{"formula": "InGaZnO4 with an amorphous structure", "case": "Ga atom (bonded to 6 O; 3.05 Å from the defect) at interstitial H (charge -1; as H on metal; nearest metals In at 1.8 Å, In at 1.8 Å, Ga at 2.7 Å, Ga at 3.1 Å and In at 3.2 Å)", "xc": "HSE06 on r2SCAN geometries", "remark": "such values missed their lab check; a learned potential made the glass; usually not the lowest form at this charge", "⁷¹Ga quadrupolar coupling constant C_Q [MHz]": -18.5}